DFT results

| Compound | Symmetry | Case | Theory | WF [eV] |
|---|---|---|---|---|
| SnRh$_{2}$ (010) surface | Pnma, No. 62 | 6.3 Å slab | r²SCAN | 4.60 |